Calculated properties

Hg3BO3 in R-3c; r2SCAN; density: 8.11 g/cm³; energy above competing phases: 52 meV/atom; cohesive energy: 3.36 eV/atom
Zn2CdPBr3 in Pm; r2SCAN+rVV10; volume: 27 Å³ per atom
BaCdAsF in P4/nmm; r2SCAN+rVV10; energy of formation: -2.1 eV per atom
CeLa2O4Cl2 in I4/mmm, temperature: 300; Boltzmann equation in PET-OMat (on a structure that the potential relaxed and DFT didn't); mean lattice thermal conductivity at 300 K by the Boltzmann equation in a learned potential: 3.60 W/(m K); lattice thermal conductivity in its best direction at 300 K by the Boltzmann equation in a learned potential: 5.00 W/(m K); lattice thermal conductivity in its worst direction at 300 K by the Boltzmann equation in a learned potential: 0.90 W/(m K); ratio of the best direction's lattice thermal conductivity to the worst's at 300 K by the Boltzmann equation in a learned potential: 5.85; mean lattice thermal conductivity with one isotope of each element at 300 K by the Boltzmann equation in a learned potential: 3.60 W/(m K); mean width of the phonons, as a share of their frequency, at 300 K by the Boltzmann equation in a learned potential: 2.9 %